DFT (r2SCAN) predicts that amorphous Al2O3 with one added Ba atom (charge state q = +2, lowest-energy site per supercell, averaged over supercells) (remark: a learned potential made the glass) has a net atomic charge of Ba from Bader analysis of 1.59 e and a total spin magnetic moment of 0 Bohr magnetons.
DFT (r2SCAN) predicts that one Ba interstitial in carbon-doped oxide (SiCOH) with one in four bridges being CH2 (charge state q = 0, lowest-energy site per supercell, averaged over supercells) (remark: the glass is a bond-switching model) has a net atomic charge of Ba from Bader analysis of 1.59 e and a total spin magnetic moment of 0 Bohr magnetons.
DFT (r2SCAN) gives an extra Ba atom in hydrogenated amorphous silicon nitride (SiN:H) with 20% H (charge +2, mean over cells' lowest sites) (remark: the glass is a bond-switching model; the guest binds to a flaw of the glass in some cells) a net atomic charge of Ba from Bader analysis of 1.58 e and a total spin magnetic moment of 0 Bohr magnetons.